Relaxed structures from a DFT study of Mo(CH2CHCH2)Cp(CO)2 adsorbed on Mo(321) precovered with 1.8 (Cp) per nm²

They can include metastable forms and reference structures, such as a clean host or a free molecule. Learned potentials proposed many of the starting structures, and made any amorphous part.

A slab (C25H25Mo100O2), relaxed in rev-vdW-DF2 with the first 45 atoms held:
152
Lattice="13.6343 0 0 -5.9991 12.2436 0 0 0 25" pbc="T T F"
Mo 0 0 6
Mo 2.363 1.36 6
Mo 4.727 2.721 6
Mo 7.09 4.081 6
Mo 9.453 5.442 6
Mo -1.818 6.802 6
Mo 0.545 8.162 6
Mo 2.909 9.523 6
Mo 5.272 10.883 6
Mo 9.271 0.291 6.841
Mo 11.635 1.652 6.841
Mo 0.364 3.012 6.841
Mo 2.727 4.373 6.841
Mo 5.09 5.733 6.841
Mo 7.453 7.093 6.841
Mo -3.818 8.454 6.841
Mo -1.454 9.814 6.841
Mo 0.909 11.175 6.841
Mo 4.908 0.583 7.683
Mo 7.272 1.943 7.683
Mo 9.635 3.304 7.683
Mo -1.636 4.664 7.683
Mo 0.727 6.025 7.683
Mo 3.09 7.385 7.683
Mo 5.454 8.745 7.683
Mo 7.817 10.106 7.683
Mo -3.454 11.466 7.683
Mo 0.545 0.875 8.525
Mo 2.909 2.235 8.525
Mo 5.272 3.595 8.525
Mo 7.635 4.956 8.525
Mo 9.998 6.316 8.525
Mo -1.272 7.677 8.525
Mo 1.091 9.037 8.525
Mo 3.454 10.397 8.525
Mo 5.817 11.758 8.525
Mo 9.817 1.166 9.366
Mo 12.18 2.526 9.366
Mo 0.909 3.887 9.366
Mo 3.272 5.247 9.366
Mo 5.636 6.608 9.366
Mo 7.999 7.968 9.366
Mo -3.272 9.328 9.366
Mo -0.909 10.689 9.366
Mo 1.454 12.049 9.366
Mo 3.073 0.112 10.234
Mo 5.457 1.475 10.223
Mo 7.813 2.846 10.2
Mo 10.174 4.2 10.219
Mo -1.086 5.55 10.222
Mo 1.282 6.908 10.226
Mo 3.647 8.269 10.204
Mo 5.99 9.618 10.203
Mo -5.269 10.984 10.2
Mo 3.448 3.135 11.048
Mo -0.689 8.587 11.04
Mo 1.68 9.93 11.046
Mo 12.381 0.42 11.057
Mo 1.109 1.781 11.087
Mo 5.844 4.495 11.055
Mo 8.191 5.869 11.084
Mo -3.059 7.214 11.054
Mo 4.036 11.302 11.067
Mo 8.002 0.696 11.896
Mo 10.366 2.077 11.868
Mo -0.91 3.459 11.899
Mo 1.446 4.763 11.909
Mo 3.821 6.144 11.871
Mo 6.191 7.502 11.893
Mo 8.569 8.868 11.899
Mo -2.737 10.203 11.915
Mo -0.37 11.59 11.872
Mo 6.022 2.346 12.724
Mo 10.746 5.046 12.742
Mo 6.619 10.492 12.723
Mo 3.746 0.979 12.751
Mo 8.386 3.716 12.765
Mo -0.515 6.423 12.753
Mo 1.835 7.757 12.756
Mo 4.2 9.135 12.803
Mo -4.681 11.883 12.857
Mo -2.511 8.024 13.417
Mo -0.196 9.438 13.449
Mo 2.032 10.812 13.43
Mo 12.817 1.38 13.491
Mo 3.996 4.038 13.483
Mo 8.71 6.757 13.469
Mo 1.616 2.55 13.603
Mo 6.348 5.366 13.576
Mo 4.511 12.025 13.589
Mo 8.511 1.538 14.216
Mo -2.127 11.036 14.212
Mo 10.802 2.771 14.341
Mo 2.029 5.584 14.305
Mo 4.415 6.965 14.32
Mo 6.785 8.509 14.309
Mo -0.418 4.316 14.441
Mo 6.189 0.14 14.552
Mo -4.426 9.533 14.59
C 1.015 0.685 14.656
H 3.937 9.085 14.701
C 3.727 10.288 14.809
Mo 7.003 11.523 15.071
H 2.685 10.262 15.276
C 11.788 0.942 15.395
O 1.73 1.485 15.439
C 5.204 4.323 15.509
H 5.738 3.408 15.722
C 3.729 4.373 15.755
H -1.85 6.598 15.792
C 4.714 10.729 15.795
C 5.772 5.619 15.911
H 5.574 8.779 15.886
C -1.256 5.737 16.076
C 5.842 9.883 16.109
O 10.976 1.531 16.187
C 0.164 5.726 16.244
H 6.813 5.743 16.222
C 3.454 5.766 16.236
H 0.778 6.634 16.196
H 7.316 2.588 16.331
H 3.274 3.509 16.252
C 7.742 0.39 16.445
C 6.931 1.565 16.367
C -1.749 4.426 16.369
C 4.715 6.45 16.446
H -1.727 9.393 16.387
C -2.808 9.531 16.432
C -3.524 10.77 16.372
H -3.135 11.793 16.371
H 8.834 0.386 16.486
H 10.83 4.159 16.486
C 5.566 1.169 16.565
H 4.7 1.823 16.601
C -3.747 8.479 16.629
C -4.934 10.48 16.569
H 4.372 11.4 16.588
C -0.621 3.611 16.726
C 0.542 4.407 16.671
H -3.506 7.426 16.744
C 0.883 11.52 16.689
C 8.588 9.044 16.762
C -0.449 12.007 16.809
H 1.53 4.055 16.944
H 2.637 6.004 16.921
H 1.198 10.493 16.856
H -0.646 2.561 16.995
H 8.006 11.256 16.98
H 7.712 8.493 17.094
H 4.861 7.251 17.171
H 6.168 9.934 17.156
H -1.289 11.436 17.182
